First-principles data

α-cristobalite SiO₂(101) surface with 4.9 single silanol groups per nm², band of the O-H stretch of hydrogen-bonded OH bonded to Si (the higher in wavenumber of 2 such; one mode per cell) at the reacting site after the step O-H* + Hf(OiPr)4 → O-Hf(OiPr)3* + iPrOH, 1.6 nm² cell | PBEsol (remark: not checked against measurements; another conformer than in r2SCAN+rVV10; the product may have lower forms; rough, from few k-points) | infrared intensity (per cell, summed over both in-plane directions) 940 km/mol